Simulation summary

MACE-MPA-0 (machine-learned potential) predicts that monoclinic BaHfSb₂O₈ (C2/m) has an incompressibility of 41 GPa.